| crystal | symmetry | case | theory | remark | result |
|---|---|---|---|---|---|
| Ti4AgAl3 | I4/mmm | on the lattice of Sc4AgAl3 | r2SCAN meta-GGA | - | electronic DOS in a window of about ±0.2 eV centered on the Fermi energy 1.022 states/eV per atom |
| MgCd2HgTe4 | P3m1 | - | GGA-PBEsol | - | harmonic mean of the directional hole effective masses 0.116 m₀; Hill-averaged shear modulus GH 12.97 GPa; Hill Young's modulus EH 35.09 GPa; elastic stiffness coefficient c11 58.81 GPa; elastic stiffness coefficient c12 33.61 GPa |
| Ta2V2CN | Imm2 | - | GGA-PBEsol | - | vL (polycrystal) 5.593 km/s; S-wave velocity of the polycrystalline material 2.877 km/s; elastic-constant Debye temperature TD 415.9 K |
| SbRuF6 | R-3 | - | PET-OMat-S (machine-learned potential) | - | minimum optical phonon frequency ω_min at the Γ point (imaginary modes negative) 87.51 1/cm |
| Ta4SbC2As | P-6m2 | - | r2SCAN meta-GGA | - | formation energy from the elements -0.54 eV per atom |
| KInCl4 | I-4 | - | DFT-LDA | - | electron effective mass 0.52 m₀ |
| hexagonal MnCoGe | P63/mmc | +1.5% uniaxial strain along [11-20] | r2SCAN meta-GGA | without LO-TO splitting | ω_max(Γ) 302 1/cm |
| V3Mo3Au2 | R32 | - | GGA-PBEsol | - | spin polarisation in the vicinity of the Fermi level 0.06 %; Hill-averaged shear modulus GH 80.51 GPa; Hill Young's modulus EH 216.7 GPa; elastic stiffness coefficient c11 335.6 GPa; elastic stiffness coefficient c12 182.6 GPa; elastic stiffness coefficient c13 191.2 GPa |